Calculated properties

ZrCp(NMe2)3 adsorbed on Si0.5Ge0.5(100), with OH on each dimer's Si and H on its Ge, on alternate sides of the row, molecularly adsorbed at 0.82 per nm²; r2SCAN+rVV10 (remark: one random arrangement of the alloy; at best metastable, as a reacted form is lower in r2SCAN+rVV10); shortest interfacial Zr-O bond, adsorbate Zr to substrate O 2.24 Å; shortest interfacial N-Si bond, adsorbate N to substrate Si 1.90 Å; largest Zr-N bond length change upon adsorption 0.291 Å; largest C-N bond length change upon adsorption 0.031 Å; largest Zr-C bond length change upon adsorption -0.020 Å